First-principles data

Ca2MgAu3Ge4 (space group P-4m2) | DFT (r2SCAN) | average volume of calcium atoms by Bader partitioning 14.4 Å³ | average volume of magnesium atoms by Bader partitioning 6.2 Å³ | average volume of gold atoms by Bader partitioning 27.1 Å³ | average volume of germanium atoms by Bader partitioning 22.3 Å³
cubic F6K2Si | DFT (r2SCAN) | average volume of potassium atoms by Bader partitioning 18.6 Å³ | average volume of silicon atoms by Bader partitioning 2.3 Å³ | average volume of fluorine atoms by Bader partitioning 14.8 Å³
C12H17NO4 (space group P-1, No. 2) | r²SCAN+rVV10 | average volume of carbon atoms by Bader partitioning 8.9 Å³ | average volume of hydrogen atoms by Bader partitioning 6.0 Å³ | average volume of oxygen atoms by Bader partitioning 15.4 Å³ | average volume of nitrogen atoms by Bader partitioning 7.1 Å³
barium copper germanide (BaCu9Ge4) (space group I4/mcm, No. 140) | DFT (r2SCAN) | average volume of barium atoms by Bader partitioning 23.4 Å³ | average volume of copper atoms by Bader partitioning 12.7 Å³ | average volume of germanium atoms by Bader partitioning 16.9 Å³
Pd8Bi2As (space group P4/mmm) | DFT (r2SCAN) | average volume of palladium atoms by Bader partitioning 16.9 Å³ | average volume of bismuth atoms by Bader partitioning 19.2 Å³ | average volume of arsenic atoms by Bader partitioning 14.4 Å³
platinum telluride (PtTe2) (space group R-3m, No. 166) | r²SCAN+rVV10 | average volume of platinum atoms by Bader partitioning 20.5 Å³ | average volume of tellurium atoms by Bader partitioning 30.4 Å³
barium calcium silicide (BaCa2Si2) (space group P21/m, No. 11) | DFT (r2SCAN) | average volume of barium atoms by Bader partitioning 31.9 Å³ | average volume of calcium atoms by Bader partitioning 16.1 Å³ | average volume of silicon atoms by Bader partitioning 43.3 Å³
ScZrAsP (space group P4/mmm) | DFT (r2SCAN) | average volume of scandium atoms by Bader partitioning 10.7 Å³ | average volume of zirconium atoms by Bader partitioning 14.0 Å³ | average volume of arsenic atoms by Bader partitioning 27.3 Å³ | average volume of phosphorus atoms by Bader partitioning 25.7 Å³